Calculated properties

Task: estimate the r2SCAN result for Tl₂NpO₄ (thallium neptunium oxide) [#139].
Answer: maximum local magnetic moment 0.91 μB, saturation magnetic polarisation Js 0.00 T and energy by which FM order is favored over the best competing order -11 meV per magnetic atom

Task: estimate the r2SCAN result for Tl2TiF6 [P63mc].
Answer: ΔHf -2.99 eV atom⁻¹

Q: What does r2SCAN give for the (113) face of Ac₄Cu₂Te₃ (actinium copper telluride) [#12]?
A: The work function Φ is 2.57 eV.

Q: What does r2SCAN give for intermetallic Mn₂CoAu [#129]?
A: The atomic volume is 14.1 Å3/atom.

Q: What does r²SCAN+rVV10 give for the (010) surface of Zn4Ga7O4N7HF [Pmn21]?
A: The EA (semi-local DFT) is 5.85 eV and the semilocal IP is 7.41 eV.

Task: estimate the r²SCAN+rVV10 result for CuInSe₂ (copper indium selenide) [#10].
Answer: mass density 5.90 g/cm3 and cohesive energy per atom 3.48 eV atom⁻¹
In the lab, CuInSe2 (I-42d) shows a cohesive energy of 3.239 eV per atom (heat of atomization). In the lab, CuInSe2 (chalcopyrite, I-42d) shows a density of 5.77 g/cm³.

Q: What does r²SCAN, with the LDA for the positron, unrelaxed give for calcite-type VBO3 [R-3c] (vacancy: V)?
A: The positron lifetime τv with a vacancy on the V site is 183 ps.

Task: estimate the LDA against the same mixture relaxed again result for Mo5OsSi12 [C2/m] (compare: mixture).
Answer: LDA energy relative to the mixture of competing phases 54 meV per atom

Task: estimate the r2SCAN result for Ni3Ge2Si [P21/c].
Answer: bulk elastic modulus 159 GPa

Q: What does r2SCAN give for NiMgGe₃O₈ [#166]?
A: The bulk elastic modulus is 129 GPa.

Task: estimate the r2SCAN result for W2O7 [I-4].
Answer: frequency of the lowest-lying optic mode at the zone centre 28 cm⁻¹

Q: What does r2SCAN give for Sr2Pt6Si [R-3m]?
A: The atomic volume is 18.5 Å3/atom.

Task: estimate the r2SCAN result for the CaB₂O₄ (110) surface [#4].
Answer: surface energy γ 0.97 J/m²

Task: estimate the r2SCAN result for intermetallic Pt₄In [#65].
Answer: elongation ratio of the Wulff shape 1.01, flatness of the Wulff polyhedron 1, average surface energy of the equilibrium crystal shape 1.58 J/m², ΔEf (5 nm particle) -0.144 eV atom⁻¹ and sphericity of the equilibrium crystal shape 0.92

Task: estimate the RPBE result for the (001) face of RhIrP (rhodium iridium phosphide) [#131].
Answer: ΔE_H (RPBE) -0.46 eV, ΔE_S (RPBE) -1.94 eV and RPBE adsorption energy difference E_ads(H) − E_ads(S) 1.48 eV

Q: What does r2SCAN give for the (101) surface of LiNiCuZnSb2 [I212121] (remark: on (101), next to Ni and Zn)?
A: The r2SCAN dissociative adsorption energy of H₂ (adjacent fragments) is -0.05 eV.